First-principles data

- CuGeON(011) surface (Pmc21): r²SCAN (remark: may be polar) surface energy σ 1.05 J/m²